## La2Cu2Au3 (C2/m), at 1 GPa
GGA-PBEsol results
reflectance at 589 nm: 55.32 %
refractive index at 589 nm: 2.528
extinction coefficient at 589 nm: 3.191
refractive index at 193 nm: 1.387
extinction coefficient at 193 nm: 1.986

## Al3AuO6 (P-1), at 2 GPa
GGA-PBEsol results
reflectance at 589 nm: 18.40 %
refractive index at 589 nm: 2.483
extinction coefficient at 589 nm: 0.197
refractive index at 193 nm: 1.653
extinction coefficient at 193 nm: 0.795

## SrPd3Cu2 (P6/mmm)
DFT-LDA results
reflectance at 589 nm: 60.47 %
refractive index at 589 nm: 2.699
extinction coefficient at 589 nm: 3.692
refractive index at 193 nm: 1.065
extinction coefficient at 193 nm: 1.312

## Ti3Rh2Cu2Al (Pmm2)
r²SCAN results
reflectance at 589 nm: 53.49 %
refractive index at 589 nm: 3.155
extinction coefficient at 589 nm: 3.142
refractive index at 193 nm: 1.251
extinction coefficient at 193 nm: 2.106

## KRuS3 (R-3m)
r²SCAN results
remark: doubtful: the cells may differ in a second way, such as a distortion that only some of them made, so their differences needn't come from the stated change
reflectance at 589 nm: 33.47 %
extinction coefficient at 589 nm: 1.698
refractive index at 193 nm: 2.006
extinction coefficient at 193 nm: 1.429

## SnMoSe4 (Cm), at 4 GPa
r2SCAN+rVV10 results
reflectance at 589 nm: 47.21 %
refractive index at 589 nm: 2.848
extinction coefficient at 589 nm: 2.603
refractive index at 193 nm: 1.560
extinction coefficient at 193 nm: 2.629

## BaIrPb (P4/nmm), at 2 GPa
r²SCAN results
reflectance at 589 nm: 51.60 %
refractive index at 589 nm: 2.793
extinction coefficient at 589 nm: 2.949
refractive index at 193 nm: 1.580
extinction coefficient at 193 nm: 2.168

## Sc3As2Se (P-3m1), +1% uniaxial strain along [11-20]
r²SCAN results
reflectance at 589 nm: 32.90 %
refractive index at 589 nm: 3.099
extinction coefficient at 589 nm: 1.292
refractive index at 193 nm: 1.863
extinction coefficient at 193 nm: 1.820